Simulation summary

When CsLi3S2 (space group C2/m) is calculated with r²SCAN, the ΔE_f is -1.42 eV atom⁻¹.
When LuAgSi (space group P-62m) is calculated with r²SCAN, the ΔE_f is -0.59 eV atom⁻¹.